Task: estimate the r²SCAN+rVV10 result for ZrTe2S6 (C2/m).
Answer: electron effective mass along b 0.24 m_0, electron effective mass along an axis tilted 14 degrees from [101] 0.76 m_0 and electron effective mass along an axis tilted 6 degrees from [10−1] 4.5 m_0

Q: What does r²SCAN+U give for Sr2Mn(PO4)(P2O7) (P21/c)?
A: The c-axis electron effective mass is 1.3 m_0, the electron effective mass along b is 4.1 m_0 and the effective mass of electrons normal to the (100) plane is 32 m_0.

Task: estimate the DFT-r2SCAN result for the silver scandium oxide Ag2ScO4 (C2/c).
Answer: electron effective mass at 2° from the normal to the ab plane 1.6 m_0, effective mass of electrons at an angle of 2° to the crystallographic a axis 2.0 m_0 and electron effective mass along b 2.5 m_0

Task: estimate the DFT-r2SCAN result for lithium cyanide (Pnma).
Answer: effective electron mass in the a direction 1.1 m_0, c-axis electron effective mass 1.2 m_0 and electron effective mass along b 1.8 m_0

Task: estimate the r²SCAN+rVV10 result for C30H18N6 (P-1).
Answer: [1−10]-direction electron mass 7.5 m_0

Task: estimate the DFT-r2SCAN result for Rb2KNbOF5 (I4mm).
Answer: conduction-band effective mass parallel to the ab plane 14 m_0 and c-axis electron effective mass 4.8 m_0

Q: What does r²SCAN+rVV10 give for PH4Br (P4/nmm)?
A: The conduction-band effective mass parallel to the ab plane is 0.44 m_0 and the c-axis electron effective mass is 0.59 m_0.

Q: What does r²SCAN+rVV10 give for the barium silver scandium selenide BaAgScSe3 (Pnma)?
A: The electron effective mass along b is 0.41 m_0, the effective electron mass in the a direction is 1.2 m_0 and the c-axis electron effective mass is 6.1 m_0.

Q: What does r²SCAN+rVV10 give for Na2HgOCl2 (Cmcm)?
A: The c-axis electron effective mass is 0.58 m_0, the electron effective mass along b is 0.73 m_0 and the effective electron mass in the a direction is 0.94 m_0.

Q: What does DFT-r2SCAN give for barium indate (C2/m)?
A: The electron effective mass at 4° from the normal to the ab plane is 0.46 m_0 and the electron effective mass perpendicular to that direction is 0.30 m_0.

Task: estimate the DFT-r2SCAN result for AcAlTeO6 (P-31c).
Answer: conduction-band effective mass parallel to the ab plane 0.49 m_0 and c-axis electron effective mass 0.68 m_0

Q: What does r²SCAN+rVV10 give for C6H14O6 (P2_1)?
A: The effective mass of electrons at an angle of 11° to the crystallographic a axis is 2.1 m_0, the electron effective mass at 11° from the normal to the ab plane is 3.0 m_0 and the electron effective mass along b is 3.3 m_0.